When the point defect Fe_Pt in PtSn₂Zn in P-3m1 (1 of 9 replaced) is calculated with PBE (remark: doubtful), the substitution energy is 1.76 eV.
When an atomically thin sheet of InS in P6₃/mmc (2L) is calculated with PET-OMat-S+D3(BJ) (machine-learned potential), the energy of cleavage is 0.32 J/m2.
When Hf2ZrTiO8 in C222 is calculated with WC (remark: doubtful: it includes the strain energy of another functional's geometry), the mixing energy relative to HfTiO₄ and HfZrO₄ in the I-4m2 structure is 4.961 meV per atom.
When Al₆As₃P₂Sb in Cm is calculated with PBE (remark: doubtful: it includes the strain energy of another functional's geometry), the E_form is -0.46 eV/atom.
We ran PET-MAD-S 1.6+D3(BJ) (machine-learned potential) on CdHg4Te5 in R3m and found that its bulk modulus is 41 GPa.
When the point defect Rb_Cs in cubic perovskite CdCsF₃ in Pm-3m (1 of 8 replaced) is calculated with PBE, the lattice parameter a is 4.551 angstrom, the mean dopant–neighbour distance over the 12 closest atoms is 3.185 angstrom and the relative variation of the volume per atom is -0.502 %.
We ran PBE on the point defect Nᵢ⁰ in AlGaIn₂N₄ in I-4 (supercell of 32 atoms) and found that its maximum change in position of a host atom is 0.765 angstrom.
We ran LDA on Ge₂Pt₆Si in P31m and found that its average DOS within approximately ±0.4 eV of the Fermi level is 0.217 states/eV per atom.
We ran PBEsol on a (001) film of MnSe (about 8 Å thick) (remark: not the ground state) and found that its average DOS within approximately ±0.2 eV of the Fermi level is 0.398 states/eV per atom, its spin polarization near EF is -14.65 % and its largest atomic spin magnetic moment is 4.172 Bohr magnetons.
We ran r²SCAN on the point defect V_Si⁰ in beta-N₄Si₃ (supercell of 28 atoms) (remark: doubtful) and found that its largest atomic spin magnetic moment is 0.689 Bohr magnetons.
When Mg₃S₂Se₂Zn in P4/mmm is calculated with PBE+D3, the calculated VBM–CBM gap is 0.00 eV.
When a neutral Y-on-La antisite in LaYAl2O6 in R32 (40-atom cell) is calculated with HSE06@PBE, the calculated widest gap in the density of states around EF is 6.858 eV and the calculated gap between the highest occupied and lowest unoccupied levels is 6.858 eV.